Calculated properties

When Be-substituted wurtzite ZnO (8.33% cation-site substitution) (fully relaxed, single Zn44Be4O48 SQS) is calculated with DFT (LDA) (remark: the same calculation in r2SCAN+rVV10 missed its lab check), the electronic dielectric constant in the basal plane is 4.67 and the extraordinary component of the high-frequency dielectric tensor, E ∥ c is 4.76.
We ran DFT (LDA) on wurtzite Al0.67Sc0.33N with Hf on 6.25% of the cation sites and compensating vacancies on 2.08% of the cation sites (stress-free, one quasi-random Al28Sc16Hf3N48 cell) (remark: the same calculation in r2SCAN+rVV10 missed its lab check) and found that its electronic dielectric constant in the basal plane is 5.59 and its extraordinary component of the high-frequency dielectric tensor, E ∥ c is 5.97.
When w-Al0.75Sc0.25N with 4.17% P on the anion sublattice (fully relaxed, single Al36Sc12P2N46 SQS) is calculated with DFT-PBEsol (remark: the same calculation in r2SCAN+rVV10 missed its lab check), the electronic dielectric constant in the basal plane is 5.49 and the extraordinary component of the high-frequency dielectric tensor, E ∥ c is 5.82.
When wurtzite GaN co-doped with Li (12.5% of cation sites) and Nb (12.5% of cation sites) (fully relaxed, single Ga36Li6Nb6N48 SQS) is calculated with DFT-HSE06 (remark: the same calculation in r2SCAN+rVV10 missed its lab check), the electronic dielectric constant in the basal plane is 5.65 and the extraordinary component of the high-frequency dielectric tensor, E ∥ c is 5.90.
We ran r2SCAN+rVV10 on In-substituted wurtzite AlN (16.7% cation-site substitution) ((0001) thin film under +2% biaxial strain, one quasirandom Al40In8N48 supercell) (remark: this method missed its lab check) and found that its electronic dielectric constant in the basal plane is 4.66 and its extraordinary component of the high-frequency dielectric tensor, E ∥ c is 4.81.
We ran r2SCAN+rVV10 on Gd-substituted wurtzite GaN (25% cation-site substitution) (fully relaxed, single Ga36Gd12N48 SQS) (remark: this method missed its lab check) and found that its electronic dielectric constant in the basal plane is 6.09 and its extraordinary component of the high-frequency dielectric tensor, E ∥ c is 6.14.
We ran r2SCAN+rVV10 on Lu-substituted wurtzite AlN (25% cation-site substitution) (fully relaxed, single Al36Lu12N48 SQS) (remark: this method missed its lab check) and found that its electronic dielectric constant in the basal plane is 4.83 and its extraordinary component of the high-frequency dielectric tensor, E ∥ c is 5.00.
We ran r2SCAN+rVV10 on wurtzite AlN doped with 8.33% In on the cation sites, with the dopants aligned in continuous columns along the c axis (no applied stress or strain, modeled with an Al44In4N48 cell) (remark: this method missed its lab check) and found that its electronic dielectric constant in the basal plane is 4.39 and its extraordinary component of the high-frequency dielectric tensor, E ∥ c is 4.59.
When Mg-substituted wurtzite ZnO (33.3% cation-site substitution) ((0001) thin film under +3% biaxial strain, one quasirandom Zn32Mg16O48 supercell) is calculated with DFT-r2SCAN (remark: the same calculation in r2SCAN+rVV10 missed its lab check), the electronic dielectric constant in the basal plane is 3.68 and the extraordinary component of the high-frequency dielectric tensor, E ∥ c is 3.72.
When Y-substituted wurtzite GaN (33.3% cation-site substitution) ((0001) thin film under -1% biaxial strain, one quasirandom Ga32Y16N48 supercell) is calculated with r2SCAN+rVV10 (remark: this method missed its lab check), the electronic dielectric constant in the basal plane is 5.99 and the extraordinary component of the high-frequency dielectric tensor, E ∥ c is 6.05.
When wurtzite-type Al0.67Sc0.33N substituted with magnesium on 18.8% of the cation sites and compensating nitrogen vacancies on 6.25% of the nitrogen sites (fully relaxed, single Al23Sc16Mg9N45 SQS) is calculated with r2SCAN+rVV10 (remark: this method missed its lab check), the electronic dielectric constant in the basal plane is 5.01 and the extraordinary component of the high-frequency dielectric tensor, E ∥ c is 5.41.
When wurtzite GaN with Mg on 8.33% of the cation sites and Si on 8.33% of the cation sites ((0001) film at -2% biaxial strain, one quasi-random Ga40Mg4Si4N48 cell) is calculated with DFT (LDA) (remark: the same calculation in r2SCAN+rVV10 missed its lab check), the electronic dielectric constant in the basal plane is 5.35 and the extraordinary component of the high-frequency dielectric tensor, E ∥ c is 5.69.
We ran DFT-HSE06 on Er-substituted wurtzite GaN (50% cation-site substitution) (fully relaxed, single Ga24Er24N48 SQS) (remark: the same calculation in r2SCAN+rVV10 missed its lab check) and found that its electronic dielectric constant in the basal plane is 5.58 and its extraordinary component of the high-frequency dielectric tensor, E ∥ c is 5.74.
When wurtzite GaN with B on 16.7% of the cation sites ((0001) film at +3% biaxial strain, one quasi-random Ga40B8N48 cell) is calculated with DFT (LDA) (remark: the same calculation in r2SCAN+rVV10 missed its lab check), the electronic dielectric constant in the basal plane is 5.92 and the extraordinary component of the high-frequency dielectric tensor, E ∥ c is 5.81.
We ran DFT-PBEsol on wurtzite GaN with Zn on 8.33% of the cation sites and O on 8.33% of the anion sites (stress-free, one quasi-random Ga44Zn4N44O4 cell) (remark: the same calculation in r2SCAN+rVV10 missed its lab check) and found that its electronic dielectric constant in the basal plane is 5.80 and its extraordinary component of the high-frequency dielectric tensor, E ∥ c is 5.99.
We ran DFT-PBEsol on wurtzite Ga0.75Sc0.25N with Y on 4.17% of the cation sites (stress-free, one quasi-random Ga34Sc12Y2N48 cell) (remark: the same calculation in r2SCAN+rVV10 missed its lab check) and found that its electronic dielectric constant in the basal plane is 6.25 and its extraordinary component of the high-frequency dielectric tensor, E ∥ c is 6.41.
When wurtzite GaN with Sc on 8.33% of the cation sites ((0001) film at +2% biaxial strain, one quasi-random Ga44Sc4N48 cell) is calculated with DFT-r2SCAN (remark: the same calculation in r2SCAN+rVV10 missed its lab check), the electronic dielectric constant in the basal plane is 5.64 and the extraordinary component of the high-frequency dielectric tensor, E ∥ c is 5.68.
We ran DFT-r2SCAN on wurtzite GaN with compensating vacancies on 2.08% of the cation sites and compensating vacancies on 2.08% of the N sites (stress-free, Ga47N47 cell) (remark: the same calculation in r2SCAN+rVV10 missed its lab check) and found that its electronic dielectric constant in the basal plane is 5.61 and its extraordinary component of the high-frequency dielectric tensor, E ∥ c is 5.65.
When wurtzite-type AlN doped with hafnium on 4.17% of the cation sites and carbon on 4.17% of the anion sites (fully relaxed, single Al46Hf2C2N46 SQS) is calculated with DFT-HSE06 (remark: the same calculation in r2SCAN+rVV10 missed its lab check), the electronic dielectric constant in the basal plane is 4.34 and the extraordinary component of the high-frequency dielectric tensor, E ∥ c is 4.58.
We ran r2SCAN+rVV10 on wurtzite AlN co-doped with Ca (8.33% of cation sites) and Zr (8.33% of cation sites) ((0001) thin film under -3% biaxial strain, one quasirandom Al40Ca4Zr4N48 supercell) (remark: this method missed its lab check) and found that its electronic dielectric constant in the basal plane is 4.67 and its extraordinary component of the high-frequency dielectric tensor, E ∥ c is 4.92.
When wurtzite AlN with Sc on 37.5% of the cation sites (stress-free, one quasi-random Al30Sc18N48 cell) is calculated with DFT (LDA) (remark: the same calculation in r2SCAN+rVV10 missed its lab check), the electronic dielectric constant in the basal plane is 5.46 and the extraordinary component of the high-frequency dielectric tensor, E ∥ c is 5.78.
We ran r2SCAN+rVV10 on wurtzite AlN co-doped with Ca (25% of cation sites) and Si (25% of cation sites) (fully relaxed, single Al24Ca12Si12N48 SQS) (remark: this method missed its lab check) and found that its electronic dielectric constant in the basal plane is 4.61 and its extraordinary component of the high-frequency dielectric tensor, E ∥ c is 4.67.
We ran DFT-HSE06 on wurtzite-type GaN substituted with zinc on 12.5% of the cation sites and compensating nitrogen vacancies on 4.17% of the nitrogen sites (fully relaxed, single Ga42Zn6N46 SQS) (remark: the same calculation in r2SCAN+rVV10 missed its lab check) and found that its electronic dielectric constant in the basal plane is 5.19 and its extraordinary component of the high-frequency dielectric tensor, E ∥ c is 5.32.
When Y-substituted wurtzite Al0.67Sc0.33N (16.7% cation-site substitution) ((0001) thin film under -1% biaxial strain, one quasirandom Al24Sc16Y8N48 supercell) is calculated with DFT (LDA) (remark: the same calculation in r2SCAN+rVV10 missed its lab check), the electronic dielectric constant in the basal plane is 5.88 and the extraordinary component of the high-frequency dielectric tensor, E ∥ c is 6.11.
When La-substituted wurtzite GaN (8.33% cation-site substitution) ((0001) thin film under +3% biaxial strain, one quasirandom Ga44La4N48 supercell) is calculated with DFT (LDA) (remark: the same calculation in r2SCAN+rVV10 missed its lab check), the electronic dielectric constant in the basal plane is 6.46 and the extraordinary component of the high-frequency dielectric tensor, E ∥ c is 6.38.
We ran DFT-PBEsol on Sc-substituted wurtzite AlN (25% cation-site substitution) ((0001) thin film under +2% biaxial strain, one quasirandom Al36Sc12N48 supercell) (remark: the same calculation in r2SCAN+rVV10 missed its lab check) and found that its electronic dielectric constant in the basal plane is 5.25 and its extraordinary component of the high-frequency dielectric tensor, E ∥ c is 5.57.
When wurtzite AlN co-doped with Ca (16.7% of cation sites) and Zr (16.7% of cation sites) ((0001) thin film under +2% biaxial strain, one quasirandom Al32Ca8Zr8N48 supercell) is calculated with DFT-r2SCAN (remark: the same calculation in r2SCAN+rVV10 missed its lab check), the electronic dielectric constant in the basal plane is 5.11 and the extraordinary component of the high-frequency dielectric tensor, E ∥ c is 5.27.
We ran DFT-r2SCAN on Be-substituted wurtzite ZnO (25% cation-site substitution) ((0001) thin film under +1% biaxial strain, one quasirandom Zn36Be12O48 supercell) (remark: the same calculation in r2SCAN+rVV10 missed its lab check) and found that its electronic dielectric constant in the basal plane is 3.86 and its extraordinary component of the high-frequency dielectric tensor, E ∥ c is 3.92.
We ran DFT-PBEsol on Y-substituted wurtzite Al0.67Sc0.33N (4.17% cation-site substitution) (fully relaxed, single Al30Sc16Y2N48 SQS) (remark: the same calculation in r2SCAN+rVV10 missed its lab check) and found that its electronic dielectric constant in the basal plane is 5.55 and its extraordinary component of the high-frequency dielectric tensor, E ∥ c is 5.84.
When wurtzite AlN co-doped with Ga (4.17% of cation sites) and Lu (4.17% of cation sites) (fully relaxed, single Al44Ga2Lu2N48 SQS) is calculated with DFT (LDA) (remark: the same calculation in r2SCAN+rVV10 missed its lab check), the electronic dielectric constant in the basal plane is 4.63 and the extraordinary component of the high-frequency dielectric tensor, E ∥ c is 4.84.
We ran r2SCAN+rVV10 on wurtzite GaN with Er on 33.3% of the cation sites (stress-free, one quasi-random Ga32Er16N48 cell) (remark: this method missed its lab check) and found that its electronic dielectric constant in the basal plane is 5.95 and its extraordinary component of the high-frequency dielectric tensor, E ∥ c is 6.04.
We ran r2SCAN+rVV10 on wurtzite Al0.75Sc0.25N co-doped with Mg (8.33% of cation sites) and Hf (8.33% of cation sites) (fully relaxed, single Al28Sc12Hf4Mg4N48 SQS) (remark: this method missed its lab check) and found that its electronic dielectric constant in the basal plane is 5.04 and its extraordinary component of the high-frequency dielectric tensor, E ∥ c is 5.33.